compound; space group; system; theory; result
hexagonal YLaO3; P6/mmm; sulfur dopant on an oxygen site, 1-in-18 replacement; r2SCAN+D3(BJ)-ATM; "theoretical widest gap in the density of states around EF 2.187 eV; theoretical occupied-unoccupied gap 2.187 eV"
ZrPt4Pd; Cmcm; (010) surface, 11.9 Å film; r2SCAN+SOC; density of states within about 0.2 eV of the Fermi energy 0.727 states/eV per atom
orthorhombic In6NiCo; Pmn2_1; -; GGA-PBEsol; energy of mixing ΔE_mix (reference states: CoIn3 and NiIn3, both in space group P42/mnm) 1.853 meV atom⁻¹
(010)-oriented monoclinic Ga3In2P4As surface; Cm; 8.0 Å thick film; GGA-PBEsol; E_vac − E_VBM 5.20 eV